Computed values

DyPd2Ga3 in P6/mmm / r²SCAN / bulk modulus: 126 GPa
Yb-Ag compound Yb2Ag7 in Cmcm, #63 / r²SCAN / bulk modulus: 78 GPa
rhombohedral CsGeBr3 in R3m / r2SCAN+rVV10 / bulk modulus: 14 GPa
KBa4Nb3S12 in P-1 / r²SCAN / bulk modulus: 21 GPa
SrLa4Ti4O15 (strontium lanthanum titanium oxide) in P-3c1, #165 / r²SCAN / bulk modulus: 170 GPa
Po1 Sn2 Te1 in P4/mmm, #123 / r²SCAN / bulk modulus: 43 GPa
Hf1 Pt1 S2 Se2 in R-3m, #166 / r2SCAN+D4 / bulk modulus: 36 GPa
Li-Rh-Hg compound Li3RhHg4 in Im-3m, #229 / r²SCAN / bulk modulus: 72 GPa
H2 Na2 O1 in Cm, #8 / r²SCAN / bulk modulus: 30 GPa
stibiocolumbite (NbSbO4) / r²SCAN / bulk modulus: 72 GPa
jeppeite (K2Ti6O13) in C2/m / r2SCAN+rVV10 / bulk modulus: 131 GPa
CsLuO2 in P63/mmc / r²SCAN / bulk modulus: 92 GPa
ScCrC2 (scandium chromium carbide) in Pmmn, #59 / PBEsol / bulk modulus: 219 GPa
YTiSi (yttrium titanium silicide) in P4/nmm, #129 / r²SCAN / bulk modulus: 94 GPa
Na4WO5 (sodium tungsten oxide) in I4, #79 / r²SCAN / bulk modulus: 50 GPa
B2 K3 O12 Ta3 in P-62m, #189 / r²SCAN / bulk modulus: 166 GPa